Computed values

At the r²SCAN level, Zr-doped Cu Σ5 (210)[001] symmetric tilt grain boundary (fcc) (substituting on the most compressed Cu site, one solute atom per 0.86 nm²) (remark: this method missed its lab check) shows an energy of the segregated solute minus that of the solute on a substitutional site in bulk Cu of 0.00 eV.
At the ωB97X-D3(BJ) level, gaseous GeN⁻ (singlet, anion of: germanium mononitride) shows a Ge Hirshfeld charge of -0.33 e and a N Hirshfeld charge of -0.67 e.
At the ωB97M-V//r2SCAN+rVV10 level, the reaction O-H* + TiBr4 → O-TiBr3* + HBr on amorphous SiO2 surface bearing 4.1 OH groups per nm² (1.45 nm² cell) (remark: r2SCAN+rVV10 missed its lab check on barriers; a higher saddle may lie on the way; a lower path may exist; one patch of a glass that a learned potential made; the adsorbed and transition states count from slightly different forms of the surface; the slab has a lower form) shows an activation barrier relative to the adsorbed state of 0.58 eV.
At the r2SCAN+rVV10//rev-vdW-DF2 level, the iridium adatom on Ir(111) with preadsorbed carbon at an areal density of 3.9 C atoms/nm² (1.03 nm² cell) (remark: the same calculation in rev-vdW-DF2 missed its lab check on clean surfaces; the search may have missed a lower arrangement of the layer) shows a formation energy relative to Ir(s) of 1.82 eV and a change in adsorbate binding energy from the clean surface (positive = weakened, negative = strengthened) of -0.12 eV.
According to rev-vdW-DF2, the reaction Al(Me-amd)I2* → AlI2* + Me-amd* on Al/Sc-terminated Al3Sc(111) (Me-amd: N,N'-dimethylacetamidinate) (remark: this method missed its lab check; DFT didn't follow the whole path) has an energy of the activated complex relative to the reactant in the gas phase of -1.20 eV.
At the GGA-PBEsol level, the band of the Si-H stretch of SiH bonded to three Si (3 modes per cell) at the reacting site after the step SiH2Cl2(g) → SiHCl2* + H* (at two bonded surface atoms (bare Si and bare Si)) on otherwise hydrogen-terminated Si(110) surface (1.3 nm² cell) (remark: not checked against measurements; the product may have lower forms) shows an I_IR per cell (E ⊥ surface) of 12 km/mol.
At the r²SCAN level, an In atom (bonded to 5 O; 3.73 Å from the defect) at interstitial H (charge -1; as H on metal; nearest metals Zn at 1.6 Å, In at 2.0 Å, Zn at 3.2 Å, Zn at 3.3 Å and In at 3.7 Å) in low-density amorphous InGaZnO4 (5.53 g/cm³) (remark: not checked against measurements; a learned potential made the glass; usually not the lowest form at this charge; without the cell's charged background, about 0.2 eV higher per unit of positive charge; with the core hole its sign may differ) shows an In 1s binding energy shift in the initial-state approximation, relative to the In mean in the pristine film of 0.01 eV and an initial-state chemical shift of the In 1s XPS binding energy from the same atom's defect-free value of -0.20 eV.
According to r2SCAN-D4/SMD//B3LYP-D4 with no outer waters, the aqueous conversion of [Cu(C5H5N)(H2O)2]⁺ (distorted T-shaped, singlet, ligand bound by 1 ring N) to [Cu(C5H5N)(H2O)]⁺ (linear, singlet, ligand bound by 1 ring N) (balanced by liquid water; ligand, in any protonation state: pyridine) (remark: not checked against measurements) has a standard Gibbs energy change at 25 °C of 1.0 kJ/mol.
At the harmonic transition-state theory on rev-vdW-DF2 level, the RhCl(PF3)2* → RhCl(PF3)* + PF3* reaction on silicon-terminated MnP-type RhSi(011) (axes b < a < c) (remark: this method missed its lab check on barriers; it probably has a faster way to split) shows a log10 of the forward rate constant in s⁻¹ at 200 °C of 3.8, a log10 of the forward rate constant in s⁻¹ at 300 °C of 5.3, a log10 of the forward rate constant in s⁻¹ at 400 °C of 6.3, a log10 of the site-normalized backward rate constant in s⁻¹ at unit coverages, 300 °C of 6.5 and a log10 of the reactive sticking probability at 300 °C of 0.0.
At the ωB97M-V/SMD//B3LYP-D4 level, the first transition state in the aqueous cleavage of the Si-N bond of Si(NHSiH3)2F-NHSiH3 (a cluster model of silicon nitride) by OH⁻ (3 further explicit waters, etchant at 1 mol/L, associative path; at this point: Si-O forms and H transfer) shows a Wiberg bond order between the central Si and the leaving N of 0.78, a q_IAO(central Si) of 1.79 e, an IAO charge on the leaving N of -1.18 e and a Wiberg bond order (WBO) of the forming silicon–oxygen bond of 0.20.
According to PBEsol on HSE06 geometries, a Si dangling bond (backed by three C) (charge +1; 1.1 Å into the 4H-SiC from the interface; nearest its centre are Si at 0.0 Å, C at 1.7 Å and C at 1.8 Å) in a stack of SiO2/4H-SiC(11-20) (remark: atoms' shifts narrowly missed their lab check; one small model of the interface) has an initial-state Si 2p XPS shift produced by the defect at a single atomic site 0.0 Å from its center of 1.75 eV, an initial-state C 1s XPS shift produced by the defect at a single atomic site 1.7 Å from its center of 1.18 eV, a change in C 1s binding energy on introducing the defect (initial-state model, 2-atom average at 1.8 Å from the defect centre) of 1.15 eV, an initial-state O 1s XPS shift produced by the defect at a single atomic site 2.5 Å from its center of 0.74 eV, an initial-state Si 2p XPS shift produced by the defect at a single atomic site 2.7 Å from its center of 0.68 eV and an initial-state Si 2p XPS shift produced by the defect at a single atomic site 2.8 Å from its center of 0.82 eV.
At the LAK with a full core hole on r2SCAN geometries level, an O atom (neighbours Ga at 1.92 Å (which has 5 O), Zn at 2.03 Å (5 O), In at 2.14 Å (6 O), In at 2.28 Å (6 O)) in amorphous mixed oxide of indium, gallium and zinc in the atomic proportions 2:2:1 (defect-free, quenched sample 1, 1 eV broadening, energy scale calibrated to ZnO's measured peak) (remark: such values missed their lab check; a learned potential made the glass) shows an O K-edge onset energy (σ = 0.25 Mb) of 531.22 eV, an absorption-weighted mean photon energy ⟨E⟩ at the O K edge from 528 to 548 eV of 539.05 eV, a photon energy of the 1st of 3 absorption maxima at the oxygen K edge of 534.2 eV, an E_peak (O K-edge XAS, 2nd of 3 peaks) of 539.1 eV and a photon energy at the 3rd of 3 O K-edge absorption maxima of 541.8 eV.
According to HSE, Sn on Ga's site with added F near the interface of amorphous SiO2 on amorphous InGaZnO4 (model 2) (2.5 Å into the amorphous InGaZnO4 from interface 1) (remark: one site in one model) has a net spin moment, q = 0 of 0.00 μ_B.
At the PW6B95-D3(BJ)//ωB97X-D3(BJ) level, the gas-phase insertion reaction of SiH2 with WO2Cl2 giving WO2(SiH2Cl)Cl (remark: the same calculation in ωB97M-V missed its lab check on transition metals' reaction enthalpies) shows a ΔH_r(T = 298 K) of -202.0 kJ/mol.
According to ωB97M-V//r2SCAN+rVV10, the reaction Al* + F* + CH4(g) → Al(CH3)* + HF(g) at a top Al atom (originally bonded to 2 O and 2 F) on amorphous Al2O3 (7.2 F nm⁻²) (1.11 nm² cell) (remark: not checked against measurements; one patch of a glass that a learned potential made; the surface is metastable, as it has a lower form) has an energy change on ligand uptake of 1.82 eV.
According to B3LYP-D4/C-PCM with no outer waters, aqueous [ScCl(OH)(H2O)4]⁺ (octahedral, singlet) has a Sc–Cl bond distance of 2.438 angstrom, a Sc–OH distance of 1.916 angstrom, a shortest bond distance between scandium and an aqua ligand of 2.185 angstrom and a longest Sc–OH2 bond length of 2.249 angstrom.
At the harmonic transition-state theory on RPBE//rev-vdW-DF2 level, COH(ads) → CO(ads) + H(ads) on hexagonal MoSi2(10-11) (Si termination) shows a log10 of the forward rate constant in s⁻¹ at 200 °C of 5.9, a log10 of the forward rate constant in s⁻¹ at 300 °C of 7.1, a log10 of the forward rate constant in s⁻¹ at 400 °C of 8.0 and a log10 of the site-normalized backward rate constant in s⁻¹ at unit coverages, 300 °C of -3.4.
At the transition-state theory on ωB97M-V//r2SCAN+rVV10 level, the reaction O-[C4H12NSi]* + Hf(MeCp)2Me(OMe) → O-Hf(MeCp)2(OMe)* + [C4H12NSi]Me (Hf(MeCp)2Me(OMe) = methoxo(methyl)bis(methylcyclopentadienyl)hafnium) at a full inhibitor layer of bis(dimethylamino)dimethylsilane (bound by SiMe2(NMe2)2 + H* → SiC4H12N* + C2H7N; 1.7 per nm²) on amorphous HfO2 surface bearing 6.7 OH groups per nm² (1.19 nm² cell, gas at 10 Pa) (remark: not checked against measurements; from a constrained structure, not a true saddle; one patch of a glass that a learned potential made; other bonds change too; with estimated vibrations) shows a lg(k/s⁻¹) for the reaction starting from the adsorbed state, 250 °C of -27.5.
At the HISS level, the Cl-for-O substitution in amorphous In-Ga oxide with 1 In to every 1 Ga (at an O site originally bonded to Ga at 1.85 Å, Ga at 1.88 Å, Ga at 2.04 Å) (remark: a learned potential made the glass; not checked against measurements; one site in one model; the ion has left its site, so it's more like an interstitial near a neutral vacancy; includes a lasting rearrangement of the glass) shows a transition level ε(+1/−1) measured down from the CBM of -0.65 eV.
According to r2SCAN-D4/SMD//B3LYP-D4 with 12 explicit outer waters, the aqueous equilibrium [Ga(H2O)6]³⁺ + C2H4O7P2⁴⁻ ⇌ [Ga(C2H5O7P2)(OH)(H2O)2]⁻ + 3 H2O (ligand, in any protonation state: 1-hydroxyethane-1,1-diphosphonate) (remark: the same calculation in ωB97M-V/SMD missed its lab check; the method's mean absolute error on like measurements is 1.9 log units) has a log10 of the stability constant at 25 °C of 15.3.
At the r²SCAN level, interstitial Si in Pt2Si [I4/mmm] (remark: this method missed its lab check on diffusion in compounds; a lower path may exist) shows a c-axis migration barrier of 1.50 eV and an activation energy for diffusion along c (formation + migration), stoichiometric crystal at 300 °C of 4.61 eV.
At the r2SCAN+rVV10 level, butylphosphonic acid adsorbed on amorphous WO3 with 4.1 OH per nm² (a model of tungsten's native oxide) (1.46 nm² cell) (remark: one patch of a glass that a learned potential made) shows a dipole moment change per cell upon adsorption (positive end outward = positive) of 0.56 e Å, a zero-point energy (ZPE) contribution to the adsorption energy of 0.00 eV and an entropy change upon adsorption within the harmonic approximation, T = 250 °C, p = 1 bar of -226 J/(mol K).
According to rev-vdW-DF2, the reaction Rh(CH2CHCCH2)(Cp)* → Rh(Cp)* + CH2CHCCH2* on Rh(211) (remark: this method missed its lab check) has a forward activation barrier from the adsorbed reactant of 0.06 eV.
At the r2SCAN + a Boltzmann size-effect model level, Pt2CuIn [#123] ((100) top surface, current along [001], single crystal with fully diffuse surfaces) (remark: not checked against measurements; its bulk resistivity comes from a calculation that missed its lab check) shows a ρ_film (5 nm, 295 K) of 14.3 uOhm cm, a ρ_film (10 nm, 295 K) of 10.1 uOhm cm and a ρ_film (20 nm, 295 K) of 7.65 uOhm cm.